First-principles data

* tetragonal Ba3NiO5 (barium nickel oxide) (space group I4/mcm, no. 140): a learned potential, on a structure that the potential relaxed and DFT didn't volume by a learned potential, on a structure that it relaxed and DFT didn't 16.72 Å³ per atom, formation energy by a learned potential, on a structure that it relaxed and DFT didn't -2.263 eV per atom, energy above rivals by a learned potential, on a structure that it relaxed and DFT didn't 104 meV per atom
* hexagonal TaWN2 (tantalum tungsten nitride) (space group P-6m2, no. 187): a learned potential, on a structure that the potential relaxed and DFT didn't volume by a learned potential, on a structure that it relaxed and DFT didn't 10.38 Å³ per atom, formation energy by a learned potential, on a structure that it relaxed and DFT didn't -0.673 eV per atom, energy above rivals by a learned potential, on a structure that it relaxed and DFT didn't 135 meV per atom
* monoclinic La2AsN3 (space group Cm, no. 8): a learned potential, on a structure that the potential relaxed and DFT didn't volume by a learned potential, on a structure that it relaxed and DFT didn't 16.55 Å³ per atom, formation energy by a learned potential, on a structure that it relaxed and DFT didn't -0.847 eV per atom, energy above rivals by a learned potential, on a structure that it relaxed and DFT didn't 170 meV per atom
* tetragonal BaSn2F4 (barium tin fluoride) (space group P4/nmm, no. 129): a learned potential, on a structure that the potential relaxed and DFT didn't volume by a learned potential, on a structure that it relaxed and DFT didn't 20.96 Å³ per atom, formation energy by a learned potential, on a structure that it relaxed and DFT didn't -2.732 eV per atom, energy above rivals by a learned potential, on a structure that it relaxed and DFT didn't 114 meV per atom
* trigonal intermetallic ScZrNb13 (space group P3m1, no. 156): a learned potential, on a structure that the potential relaxed and DFT didn't volume by a learned potential, on a structure that it relaxed and DFT didn't 18.38 Å³ per atom, formation energy by a learned potential, on a structure that it relaxed and DFT didn't 0.067 eV per atom, energy above rivals by a learned potential, on a structure that it relaxed and DFT didn't 70 meV per atom
* Sc2NiOs3 (space group P63/mmc): a learned potential, on a structure that the potential relaxed and DFT didn't volume by a learned potential, on a structure that it relaxed and DFT didn't 15.76 Å³ per atom, formation energy by a learned potential, on a structure that it relaxed and DFT didn't -0.393 eV per atom, energy above rivals by a learned potential, on a structure that it relaxed and DFT didn't 21 meV per atom
* tetragonal Li2Rh3Si5 (lithium rhodium silicide) (space group P4/mnc, no. 128): a learned potential, on a structure that the potential relaxed and DFT didn't volume by a learned potential, on a structure that it relaxed and DFT didn't 14.69 Å³ per atom, formation energy by a learned potential, on a structure that it relaxed and DFT didn't -0.483 eV per atom, energy above rivals by a learned potential, on a structure that it relaxed and DFT didn't 113 meV per atom
* Au2Cd3 (space group P4132): a learned potential, on a structure that the potential relaxed and DFT didn't volume by a learned potential, on a structure that it relaxed and DFT didn't 18.85 Å³ per atom, formation energy by a learned potential, on a structure that it relaxed and DFT didn't -0.140 eV per atom, energy above rivals by a learned potential, on a structure that it relaxed and DFT didn't 56 meV per atom
* orthorhombic KNbWO2Cl4 (space group Pmm2, no. 25): a learned potential, on a structure that the potential relaxed and DFT didn't volume by a learned potential, on a structure that it relaxed and DFT didn't 20.84 Å³ per atom, formation energy by a learned potential, on a structure that it relaxed and DFT didn't -1.737 eV per atom, energy above rivals by a learned potential, on a structure that it relaxed and DFT didn't 166 meV per atom
* tetragonal ZrNb2N (zirconium niobium nitride) (space group I4/mmm, no. 139): a learned potential, on a structure that the potential relaxed and DFT didn't volume by a learned potential, on a structure that it relaxed and DFT didn't 15.44 Å³ per atom, formation energy by a learned potential, on a structure that it relaxed and DFT didn't -0.900 eV per atom, energy above rivals by a learned potential, on a structure that it relaxed and DFT didn't 56 meV per atom
* tetragonal intermetallic Na3PtIn (space group P4/nmm, no. 129): a learned potential, on a structure that the potential relaxed and DFT didn't volume by a learned potential, on a structure that it relaxed and DFT didn't 29.35 Å³ per atom, formation energy by a learned potential, on a structure that it relaxed and DFT didn't -0.147 eV per atom, energy above rivals by a learned potential, on a structure that it relaxed and DFT didn't 95 meV per atom